Calculated properties

Q: What does LDA give for TiIr<sub>3</sub>O<sub>8</sub> (#10) (+3% [001] uniaxial strain)?
A: The cell length a is 4.365 Å, the b lattice parameter is 3.101 Å, the unit cell dimension c is 9.242 Å, the mass density is 9.989 g/cm3, the average distance from each atom to its closest neighbor is 1.954 Å and the d<sub>min</sub>(Ti–first shell) is 1.956 Å.

Task: estimate the PBEsol result for CdMgSeTe (P4/mmm) (on the lattice of HgMgSeTe).
Answer: DOS within ~0.2 eV of E<sub>F</sub> 0.147 states/eV per atom

Q: What does r2SCAN give for NaTiAs (#129)?
A: The cell volume per atom is 21.0 A^3/atom.

Q: What does PBEsol give for Pb<sub>2</sub>AlTaO<sub>6</sub> (#123) ((001) plane strained biaxially by -0.5%)?
A: The orientationally averaged effective hole mass (harmonic average) is 0.502 m_0.